Calculated properties

When a near-interface carbon interstitial in SiO₂/4H-SiC(11̄00) (interface 2, 0.6 Å into a-SiO₂, charge +2: bonded to 1 O + 1 Si, charge -2: bonded to 3 Si) is calculated with HSE06 (remark: one site in one model), the integrated spin density in charge state +1 is 1 Bohr magnetons, the d_min of the C atom (bond to O, q = +1) is 1.164 Å, the partial charge of the carbon atom from intrinsic atomic orbitals, charge state +1 is 0.01 e and the maximum on-site spin moment from Hirshfeld partitioning, on O, charge state +1 is 0.37 Bohr magnetons.